{"compound": "single Na adatom on the Au(100) surface", "method": "transition-state theory on r2SCAN+rVV10", "remark": "this method missed its lab check on barriers", "hopping rate per path in the easiest direction at 25 °C [s⁻¹]": 1.3e+09, "hopping rate per path in the easiest direction at 100 °C [s⁻¹]": 6.2e+09, "hopping rate per path in the easiest direction at 250 °C [s⁻¹]": 3.5e+10, "hopping rate per path in the easiest direction at 400 °C [s⁻¹]": 9.2e+10}
{"compound": "the reaction CH3CH2CH* → CH3CH2C* + H* on Mo/Si-terminated tetragonal MoSi2(110)", "method": "harmonic transition-state theory on r2SCAN+rVV10//rev-vdW-DF2", "remark": "the same calculation in rev-vdW-DF2 missed its lab check on barriers", "log10 of the rate constant of the forward reaction in s⁻¹ at 200 °C": 11.9, "log10 of the rate constant of the forward reaction in s⁻¹ at 300 °C": 12.2, "log10 of the rate constant of the forward reaction in s⁻¹ at 400 °C": 12.4, "log10(k_rev/s⁻¹) at 300 °C, per site at unit coverages": 7.2}
{"compound": "adsorbed CH2C(OH)CHCO on Rh(100)", "method": "detailed balance with unit sticking on RPBE//rev-vdW-DF2", "remark": "the same calculation in rev-vdW-DF2 missed its lab check on binding energies", "log10 of the desorption rate constant in s⁻¹ at 200 °C": 2.3, "log10 of the desorption rate constant in s⁻¹ at 300 °C": 5.4, "log10 of the desorption rate constant in s⁻¹ at 400 °C": 7.5}
{"compound": "Ta", "space_group": "Im-3m, #229", "system": "vacancy-trapped boron, B in 9-fold Ta coordination", "method": "DFT-r2SCAN", "remark": "not checked against measurements", "interstitial B–vacancy binding energy without zero-point correction (positive = attractive) [eV]": 1.16, "E_b of interstitial B to the vacancy (with ZPE, E_b > 0 for attraction) [eV]": 1.24}
{"compound": "interstitial O near the interface of amorphous HfO2 on amorphous In2O3", "system": "6.9 Å into the amorphous In2O3 from interface 1, bonded to 2 O at charge +2, bonded to 4 In at charge -2, Fermi level at the VBM of amorphous In2O3, against O2 molecules", "method": "HISS", "remark": "one site in one model; not checked against measurements", "formation energy (q = 0) [eV]": 0.49}
{"compound": "homogeneous gas-phase protolytic reaction between SnCl2F2 and HF producing SnClF3 and HCl", "method": "ωB97M-V//ωB97X-D3(BJ)", "remark": "this method missed its lab check on activation energies", "enthalpic barrier at 298 K from infinitely separated reactants along the singlet reaction path [kJ/mol]": 49.7}
{"compound": "the reaction ScCp2Cl* → ScCp2* + Cl* on Al/Sc-terminated Al3Sc(111) precovered with 10.3 Sc per nm²", "system": "2.03 nm² cell", "method": "rev-vdW-DF2", "remark": "this method missed its lab check on clean surfaces' barriers; the program warned about an electronic state; it binds differently on the clean surface", "TS energy shift, covered minus clean surface, gas-referenced [eV]": -2.01}
{"compound": "hydroxylated wurtzite ZnO(0001), with 5.6 bridging OH per nm²", "system": "C atom (in C4H10In; bonded to 2 H, C and In; one of 2 alike) of the adsorbed product of the step O-H* + InEt3 → O-InEt2* + C2H6, coverage 0.92 per nm²", "method": "PBEsol ΔSCF on r2SCAN+rVV10 geometries", "remark": "not checked against measurements; the slab has an unscreened polarization field; the product may have lower forms", "core-level C 1s binding-energy shift (relative to C bonded to 2 H, C and In in gaseous InEt3) [eV]": -2.07}
{"compound": "clean (-111) surface of monoclinic HfO2", "system": "one impact of a neutral 25 eV O atom, impacting along the normal, in-plane distances 0.80 Å from O (1.2 Å below the top) and 1.59 Å from Hf (1.2 Å below the top), at 0 K, when the force on the projectile peaks", "method": "RPBE on r2SCAN geometries", "remark": "not checked against measurements; one trajectory, not a mean", "relative potential energy (reference: substrate at rest, projectile far from the surface) [eV]": 8.20}
{"compound": "single W adatom at a close-packed step on vicinal Pd(100)", "method": "DFT-PBEsol", "remark": "the same calculation in r2SCAN+rVV10 missed its lab check on metal adatoms; one such structure, met by chance", "E_ads relative to the isolated atom, incorporated or surface-restructured configuration [eV]": -9.531}
{"compound": "4H-SiC(0001), with one OH on each top Si atom", "system": "ordered monolayer of the aminosilane C10H17NSi (O-H* + R-SiMe2(NMe2) → O-SiMe2R* + HNMe2, R = phenyl)", "method": "optB88-vdW on rev-vdW-DF2 geometries", "remark": "this kind of calculation missed its lab check; on the hexagonally stacked one of this polytype's two terraces; at one density or more, the reference surface relaxed to a lower form", "most favourable monolayer density in terms of energy per molecule (of 2.04, 2.44 and 3.05) [molecules/nm²]": 2.04}
{"compound": "(110)-oriented CuBr surface", "system": "reaction Cu* + CO(g) → Cu(CO)* at a top Cu atom (originally bonded to 3 Br), 1.78 nm² slab cell", "method": "RPBE//r2SCAN+rVV10", "remark": "not checked against measurements; the whole slab distorted, so it may not be the real surface", "reaction energy of the ligand's uptake [eV]": -0.66}
{"compound": "TS2 for Si–N bond cleavage in Si(NHSiH3)2(NH2)–NH2 (silicon nitride cluster model) by H2F3⁻ in water", "system": "3 further explicit waters, etchant at 1 mol/L, associative path; at this point: Si-N breaks", "method": "B3LYP-D4/C-PCM", "Si-N bond distance (bond to the leaving group) [Å]": 3.297, "imaginary frequency magnitude [cm⁻¹]": 71}
{"compound": "clean (001) surface of GaAs in the β2(2×4) structure", "system": "reaction Sb(CH3)3(g) → Sb(CH3)2* + CH3* (dissociative adsorption) at the two atoms of one dimer (bare As and bare As), one of the top dimers, in-plane cell area 2.55 nm²", "method": "HSE06-D3(BJ)//r2SCAN+rVV10", "remark": "not checked against measurements", "reaction energy relative to the separated reactants [eV]": 0.58, "energy change from the separated reactants to the product, at the best site located [eV]": -0.81}
{"compound": "amorphous In-Zn oxide (In:Zn = 5:1)", "system": "O atom (bonded to 4 In; 2.90 Å from the defect) at interstitial H (charge +1; as a hydroxyl; nearest metals Zn at 2.3 Å, In at 2.4 Å, In at 2.4 Å, In at 2.6 Å and In at 3.7 Å)", "method": "DFT-r2SCAN", "remark": "not checked against measurements; a learned potential made the glass; without the cell's charged background, about 0.2 eV higher per unit of positive charge; with the core hole its sign may differ", "ΔE_B(O 1s, initial state) with respect to the pristine-film O average [eV]": -0.04, "initial-state O 1s core-level shift (CLS) from the same atom's binding energy in the pristine structure [eV]": 0.19}
{"compound": "otherwise H-covered Ge(001) with a (2×1) reconstruction", "system": "reaction Ge2H6(g) → GeH3* + GeH3* (dissociative adsorption; GeH3 goes to the Ge atom and GeH3 to the P atom) at the two atoms of one dimer (bare Ge and bare P), in-plane supercell area 2.56 nm²", "method": "r2SCAN+rVV10", "length of the newly formed Ge-Ge bond in the product [Å]": 2.42, "Ge-P internuclear distance across the new bond in the optimized product structure [Å]": 2.31}
{"compound": "Be-doped monoclinic ZrO2 (P21/c) with Be on 3.12% of cation sites and charge-compensating vacancies on 1.56% of O sites", "system": "0% biaxial strain relative to the polar phase's (001) plane, lowest-energy orientation for this phase, one Zr31BeO63 SQS cell", "method": "HSE06 on r2SCAN+rVV10 geometries", "remark": "not checked against measurements", "E_HOMO − E_HOMO(polar Pca2_1 film), anion-aligned [eV]": -0.01, "conduction-band-minimum shift from the polar Pca21 film's value, anion-aligned [eV]": -0.05}
{"compound": "H-terminated Ge(110) (one H per surface Ge atom)", "system": "etch step (*Ge)(*GeH)2Ge• + PF5(g) → (*Ge)(*GeH)2GeF + PF4(g) (the dangling bond taking F from PF5), A_cell = 1.36 nm²", "method": "r2SCAN+rVV10", "remark": "this method missed its lab check on barriers; semilocal DFT tends to lower or remove radicals' barriers", "E(TS) − E(separated reactants) [eV]": 0.49, "activation energy of the reverse reaction starting from the adsorbed products [eV]": 0.19}
{"compound": "gas-phase Sc(OAc)3 fragmentation yielding Sc(OAc)2 and OAc", "method": "B2GP-PLYP-D3(BJ)//ωB97X-D3(BJ)", "remark": "not checked against measurements", "bond dissociation energy (BDE) at 0 K [eV]": 5.89}
{"compound": "am-In2O3", "system": "O atom (bonded to 4 In; 3.28 Å from the defect) at interstitial H (charge -1; as a hydroxyl; nearest metals In at 2.6 Å, In at 2.7 Å, In at 2.9 Å, In at 3.2 Å and In at 3.2 Å)", "method": "HSE06 on r2SCAN geometries", "remark": "such values missed their lab check; a learned potential made the glass; metals trap two of the electrons, and in HSE06 such forms are almost never as stable as charge +1; includes a lasting rearrangement of the glass", "C_Q(¹⁷O) [MHz]": 2.19}
{"compound": "β-phase Si3N4(0001) at coverages of 6.0 NH2 nm⁻² and 6.0 NH nm⁻²", "system": "reaction N-H* + Sn(tBu)(NMe2)3 → N-Sn(tBu)(NMe2)2* + HNMe2 (first ligand exchange), A_cell = 1.50 nm²", "method": "HSE06-D3(BJ)//r2SCAN+rVV10", "remark": "r2SCAN+rVV10 missed its lab check on barriers", "barrier height ΔE‡ referenced to the adsorbed reactant state [eV]": 1.32, "ΔE‡ relative to separated reactants [eV]": 0.27, "reverse barrier height measured from the adsorbed product state [eV]": 0.28}
{"compound": "ordered In0.25Al0.75P", "space_group": "P-43m, #215", "system": "Fe_In center, ordered phase of the alloy", "method": "r2SCAN with HSE06 band edges", "remark": "such peaks were too low in GaN; this method missed its lab check on levels", "peak emission energy E_em for hole capture at charge -1 (if radiative) [eV]": 1.29}
{"compound": "threefold-coordinated Ge with a dangling bond, bonded to two Ge and one Si, near the interface of SiO2 on strain-relaxed Si0.25Ge0.75(001)", "system": "0.5 Å into the Si0.25Ge0.75 from interface 2, total charge 0, reaction: Ge-H + HF → Ge-F + H2", "method": "RPBE", "remark": "one path at one site in one model; the products have a lower arrangement; not checked against measurements", "product-state energy referenced to the isolated neutral passivated defect and gaseous HF [eV]": 0.85}
{"compound": "the gas-phase insertion SiCl(CH3)3 + GeH2 → CH3Si(CH3)2GeH2Cl", "method": "r2SCAN-D4//ωB97X-D3(BJ)", "enthalpy change of the reaction at 298 K [kJ/mol]": -149.7}